DFT results

crystal; method; remark; energy relative to the Pca21 structure [meV/atom]
fluorite HfO2; DFT (LDA); doubtful: it includes the strain energy of another functional's geometry; 39.21